Simulation summary

Compound  Method  Tc from the isotropic Eliashberg equations using r2SCAN with any SOC correction applied [K]
zirconium sulfocarbide MAX phase  isotropic Eliashberg theory in r2SCAN  0.0